Computed values

Formula & Case & Theory & Remark & Reactant E_ad (negative for exothermic adsorption) [eV] \\
\hline
hydroxylated α-cristobalite SiO2(101) (single silanols, 4.9 OH/nm²) & reaction O-AlMe(OH)* + H2O → O-Al(OH)2* + CH4 (co-reactant's ligand exchange; following O-H* + AlMe3 → O-AlMe2* + CH4 and then O-AlMe2* + H2O → O-AlMe(OH)* + CH4; the grafted Al is bonded to one O and one OH of the surface), 1.63 nm² supercell & HSE06-D3(BJ)//r²SCAN+rVV10 & not checked against measurements; includes a rearrangement of the surface & -1.08 \\